DFT results

Q: What does r2SCAN give for a complex of the H interstitial and a native O interstitial (H_i–O_i) in InGaZnO4 (P2/m) (Ga and Zn ordered in rows, charge -1, C1 but nearly Cs symmetry, local vibrational mode: the 4th highest of 4 found about its light atoms) (remark: its lab check passed, but had no case like this; the defect has a further local mode, which wasn't calculated)?
A: The harmonic wavenumber is 804 cm-1 and the harmonic wavenumber (¹⁸O in place of ¹⁶O at the defect's O) is 801 cm-1.

Task: estimate the B2GP-PLYP-D3(BJ)//ωB97X-D3(BJ) result for the gas-phase dissociative electron attachment e⁻ + HfCl2(NMe2)2 → HfCl(NMe2)2⁻ + Cl (remark: not checked against measurements).
Answer: thermochemical threshold energy at 0 K 5.05 eV